Simulation summary

G0W0 with spin-orbit coupling gives ordered SnTe0.25Se0.75 in Cmc2_1, orthorhombic a calculated Eg of 1.04 eV. r2SCAN predicts that Hf4OsIrPd2Sn2AsTe in R3m, rhombohedral has a bulk modulus B of 150 GPa. r2SCAN+D4 predicts that lutetium sulfide (Lu2S3) in C2/m, monoclinic has a crystallographic density Dx of 6.21 g/cc and an energy above the lowest-energy combination of other phases of 58 meV atom⁻¹. In the lab, Lu2S3 (corundum, R-3c) shows a density of 6.26 g/cm³. r2SCAN gives LaNi2H6 in P6/mmm an E_f of -0.46 eV atom⁻¹.